First-principles data

With r²SCAN+rVV10, we obtain for La5As2O10(N3) in C2/m (window: 630 1000) a wavenumber of the most intense infrared band in the 630–1000 cm⁻¹ region of 709 1/cm, an IIR of the most intense line in the range 630–1000 cm⁻¹ of 650 km/mol per formula unit, a total IR intensity per unit volume between 630 and 1000 cm⁻¹ of 2.15 km/mol per Å³, a strongest IR line intensity at 630–1000 cm⁻¹ normalized to the sum over the entire spectrum of 4 % and an ω_max(Γ) without LO-TO splitting of 2166 1/cm.